compound; symmetry; case; functional; Debye temperature from elastic constants [K]
FeRuN4; P2/m; 1 + 1 superlattice; PET-OMat-S (machine-learned potential); 829.3
ordered Hf0.5Ti0.5Pd3; P4/mmm, #123; (1+1) SL; PBEsol; 386.8